YScPTe in R3m by r²SCAN => plasma frequency 2.99 eV, rms Fermi velocity 3.97 ×10⁵ m/s, resistivity times mean free path 22.6 ×10⁻¹⁶ Ω m², lowest plasma frequency 1.41 eV, highest plasma frequency 3.52 eV, resistivity times mean free path along best axis 16.8 ×10⁻¹⁶ Ω m²
Hf5Ga3 in P6_3/mcm by r²SCAN => plasma frequency 2.44 eV, rms Fermi velocity 2.55 ×10⁵ m/s, resistivity times mean free path 22.7 ×10⁻¹⁶ Ω m², lowest plasma frequency 2.10 eV, highest plasma frequency 3.00 eV, resistivity times mean free path along best axis 15.0 ×10⁻¹⁶ Ω m²
Ti6IrN4 in Cmcm by r²SCAN => plasma frequency 3.22 eV, rms Fermi velocity 2.97 ×10⁵ m/s, resistivity times mean free path 15.4 ×10⁻¹⁶ Ω m², lowest plasma frequency 2.71 eV, highest plasma frequency 3.70 eV, resistivity times mean free path along best axis 12.6 ×10⁻¹⁶ Ω m²
Mg5Zn in Amm2 by r²SCAN => plasma frequency 6.37 eV, rms Fermi velocity 9.78 ×10⁵ m/s, resistivity times mean free path 12.5 ×10⁻¹⁶ Ω m², lowest plasma frequency 5.96 eV, highest plasma frequency 6.91 eV, resistivity times mean free path along best axis 11.1 ×10⁻¹⁶ Ω m²